Hf₂N₂Se(112̄0) surface (P6₃/mmc), 7.2 Å film / HSE / mean nearest-neighbour distance: 2.196 Å / slab thickness between the outermost nuclei: 7.559 Å / smallest interatomic separation: 2.037 Å